Simulation summary

Formula, Space group, Method, Modulus of rigidity (G) [GPa], Young modulus [GPa]
RbNaCu₂O₄, Pmmn, r2SCAN+rVV10, 19, 51
ScNi₂Ga, Fm-3m, DFT (PBE), 49.1, 131
W₂Be₃Si, P6₃/mmc, DFT (r2SCAN), 169, 410
CaSnO₂F₂, P2₁/c, r2SCAN+rVV10, 50, 132